Calculated properties

compound  symmetry  functional  result
tetragonal In₂PAs  P4̄m2  GFN1-xTB (tight binding)  volume 27.2 Å³ per atom
trigonal MgHgS₂  P3m1  PBE  elastic constant C13 36.60 GPa; elastic constant C33 85.51 GPa; elastic constant C44 14.54 GPa; Poisson's ratio (Hill average) 0.356; longitudinal speed of sound in a polycrystal 3.961 km/s; transverse speed of sound in a polycrystal 1.874 km/s